Calculated properties

According to r²SCAN, Cu2HgSiS4 (space group I-42m) has a mean atomic volume of 19.2 Å3/atom.